Simulation summary

| Compound | Symmetry | Case | Functional | Result |
|---|---|---|---|---|
| Sc₄Ru₃Ga | R3̄m, no. 166 | - | r²SCAN | a-axis length 4.560 Å; lattice parameter c 22.35 Å |
| Hg₂Zn₂SeTe₃ | P4̄m2, no. 115 | Sb dopant on a Zn site (Sb_Zn), 1 in every 8 substituted | r²SCAN | a-axis length 4.480 Å; lattice parameter c 12.36 Å; avg. dopant–NN distance (4 neighbors) 2.889 Å; volume change per atom 2.493 % |